{"formula": "GaAl3N3As", "sg": "P3m1", "case": "-2.4% biaxial strain in the (0001) plane, other dimensions held", "xc": "HSE06 hybrid DFT", "remark": "without LO-TO splitting", "highest-frequency Γ mode without LO–TO splitting [cm⁻¹]": 758}
{"formula": "NaAg3SnSe4", "sg": "P-43m", "xc": "PET-OMAD-S (machine-learned potential)", "remark": "without LO-TO splitting", "highest-frequency Γ mode without LO–TO splitting [cm⁻¹]": 228}
{"formula": "CdPb5Se3Te3", "sg": "P3m1", "xc": "PET-OMAD-S (machine-learned potential)", "remark": "without LO-TO splitting", "highest-frequency Γ mode without LO–TO splitting [cm⁻¹]": 132}
{"formula": "CsLiPdF6", "sg": "P312", "xc": "SOGGA", "remark": "without LO-TO splitting", "highest-frequency Γ mode without LO–TO splitting [cm⁻¹]": 601}